{"compound": "I atom transfer from adsorbed SiBrI3 to the Si-terminated TaSi2(10-12) surface, leaving SiBrI2*", "method": "harmonic transition-state theory on rev-vdW-DF2", "remark": "this method missed its lab check on barriers", "200 °C forward rate constant, log10(k/s⁻¹)": 10.9, "300 °C forward rate constant, log10(k/s⁻¹)": 11.2, "400 °C forward rate constant, log10(k/s⁻¹)": 11.4, "log10 of the reaction probability per incident gas molecule at 300 °C": -0.3}
{"compound": "dissociative (e,2e) ionization of gas-phase MoOCl(OH) to OH⁺ and neutral MoOCl", "method": "r2SCAN-D4//ωB97X-D3(BJ)", "remark": "not checked against measurements", "thermodynamic threshold (T = 0 K) [eV]": 17.52}
{"compound": "gas-phase reaction Cu(hfac) + H2O → Cu(OH) + Hhfac", "system": "hfac: hexafluoroacetylacetonato", "method": "r2SCAN-D4//PBE0-D3(BJ)", "remark": "not checked against measurements", "ΔrH(298 K) [kJ mol⁻¹]": 133.1}
{"compound": "H_i near the Si3N4/Al0.25Ga0.75N interface, both polar faces of Al0.25Ga0.75N", "system": "1.4 Å into the amorphous Si3N4 from interface 1, the metal face, (0001), of Al0.25Ga0.75N against Si3N4, bonded to 1 N at charge +1, bonded to 1 Si at charge -1, Fermi level at the VBM of Al0.25Ga0.75N, against H2 molecules", "method": "DFT-r2SCAN", "remark": "one site in one model; the H stays a proton, with its electrons on the stack's own atoms; not checked against measurements", "E_form(q = 0) [eV]": 1.10}
{"compound": "fluorine adatom on a free-standing trigonal-prismatic (2H) MoSe2 monolayer", "method": "dielectric-dependent range-separated hybrid r2SCAN", "remark": "such values missed their lab check", "(+/0) CTL above the VBM [eV]": 0.60, "(+/0) CTL below the CBM [eV]": 1.83, "position of the +1/0 defect transition level relative to E_vac [eV]": -5.38, "(0/-) CTL above the VBM [eV]": 1.13, "(0/-) CTL below the CBM [eV]": 1.30, "position of the 0/-1 defect transition level relative to E_vac [eV]": -4.85}
{"compound": "silver–thallium neutral-atom pair in isolation", "system": "energetically most favorable electronic state identified", "method": "scalar-relativistic r2SCAN", "gap from the lowest to the next electron configuration found with the atoms 1.5 Å apart [eV]": 0.47, "gap from the lowest to the next electron configuration found with the atoms 1.6 Å apart [eV]": 0.02, "gap from the lowest to the next electron configuration found with the atoms 1.8 Å apart [eV]": 0.56, "gap from the lowest to the next electron configuration found with the atoms 2 Å apart [eV]": 0.90}
{"compound": "bare CoSi2(111), ending in a Si-Co-Si trilayer", "system": "O atom (in OH; bonded to H, and to Si and Co of the surface) of reacted CF3COOH (split into OH (on Co and Si) and C2F3O (on Co and Si)), coverage 0.91 per nm²", "method": "RPBE ΔSCF on r2SCAN+rVV10 geometries", "remark": "not checked against measurements; other products may be lower", "ΔBE(O 1s) vs. O bonded to H and C in CF3COOH(g), bare-surface work function added [eV]": -4.17}
{"compound": "rhodium aluminide", "space_group": "Pm-3m", "method": "RPBE on rescaled r2SCAN geometries", "remark": "not checked against measurements", "bulk ballistic conductance per unit area along [1-10] at 300 K [×10¹⁵ S/m²]": 0.420}
{"compound": "corundum (aluminium oxide)", "system": "Al vacancy, M_tot = 2 μ_B at q = +1, M_tot = 3 μ_B at q = 0, metastable state at q = 0", "method": "HISS", "remark": "a lower electronic state was found; such values missed their lab check", "vertical emission energy for radiative electron capture at charge state +1 [eV]": 2.16, "optical ionization energy (vertical) for electron detrapping from charge 0 [eV]": 9.41, "vertical photoionisation energy for hole release from charge state +1 [eV]": 7.29}
{"compound": "Σ33 (554)[1-10] symmetric tilt grain boundary in fcc Cu", "method": "DFT-r2SCAN", "remark": "this method missed its lab check", "grain boundary formation energy [J m⁻²]": 0.562, "interface excess volume per area [Å]": 0.22}
{"compound": "O interstitial defect near the interface between SiO2 and the underlying Si3N4", "system": "1.9 Å from interface 1 in a-SiO2, bonded to 2 Si for q = +2 and to 2 Si for q = -2", "method": "DFT-r2SCAN", "remark": "one site in one model; a metastable level in HSE06; includes a wider rearrangement of the stack; the same calculation in HSE06 missed its lab check", "-1/-2 trap level above the valence band edge of amorphous Si3N4 [eV]": 0.55}
{"compound": "amorphous SiO2 with 4.1 OH per nm²", "system": "reaction [C4H10O2Si]H* + Ru(EtCp)2 → [C4H10O2Si]Ru(EtCp)* + EtCpH (Ru(EtCp)2 = bis(ethylcyclopentadienyl)ruthenium) at a full inhibitor layer of butyltrihydroxysilane (bound by Si(nBu)(OH)3 + H* → SiC4H11O2* + H2O; 2.8 per nm²), 1.45 nm² cell", "method": "r2SCAN+rVV10", "remark": "not checked against measurements; one patch of a glass that a learned potential made; the slab has a lower form", "ETS − E(separated reactants) [eV]": 1.11, "activation barrier from the adsorbed state [eV]": 1.99, "reaction energy from the separated reactants to the adsorbed products [eV]": 0.24, "reaction energy from the separated reactants to the separated products [eV]": 1.83}
{"compound": "a-InGaZnO4 obtained at a quenching rate of 270 K ps⁻¹", "system": "Zn atom (neighbours O at 1.96, 1.99, 2.01 and 2.03 Å; H at 1.79 Å; nearest metal Ga at 3.06 Å; 1.79 Å from the defect) at interstitial H (charge 0; as H on metal; nearest metals Zn at 1.8 Å, Ga at 2.3 Å, Zn at 2.4 Å, Ga at 2.5 Å and Ga at 3.3 Å)", "method": "LAK on r2SCAN geometries", "remark": "a learned potential made the glass; the structure isn't a minimum in HSE06; this form is never the stable one in HSE06", "s-like net spin within the atom's PAW radius [electrons]": -0.003, "np↑ − np↓ within the atomic PAW sphere [electrons]": 0.006, "d spin density integrated over the atom's PAW sphere [electrons]": 0.058}
{"compound": "amorphous Ga-Zn oxide (Ga:Zn = 5:1)", "system": "O atom (bonded to 3 Ga; 2.13 Å from the defect) at an O vacancy (charge +2; the missing O was bonded to 4 Ga; nearest metals Ga at 1.9 Å, Ga at 2.1 Å, Ga at 2.2 Å, Ga at 2.4 Å and Ga at 3.6 Å)", "method": "LAK on r2SCAN geometries", "remark": "such values missed their lab check; a learned potential made the glass", "NQCC C_Q for ¹⁷O [MHz]": 7.04}
{"compound": "aluminium nitride", "system": "Be-vacancy pair (Be_{Al}–V_{Al}), total magnetic moment 1 μB for q = -1 and 0 μB for q = -2", "method": "DFT-r2SCAN", "remark": "the spin is unsure; may be a broken-symmetry spin state; the pair isn't bound at some charges; such energies were too low in their lab check", "vertical emission energy for radiative electron capture at charge state -1 [eV]": 2.62, "optical ionization energy (vertical) for electron detrapping from charge -2 [eV]": 3.61, "vertical emission energy for radiative capture of a hole by the defect in charge state -2 [eV]": 1.29, "vertical photoionisation energy for hole release from charge state -1 [eV]": 2.28}
{"compound": "CH2NCH* ⟶ CH2NC* + H* at the Ni-terminated (100) facet of δ-phase Ni2Si (lattice constants b < a < c)", "method": "r2SCAN+rVV10//rev-vdW-DF2", "remark": "the same calculation in rev-vdW-DF2 missed its lab check", "forward activation barrier from the adsorbed reactant [eV]": 0.87}